First-principles data

AcAs (Fm-3m) by r2SCAN → bulk modulus 64 GPa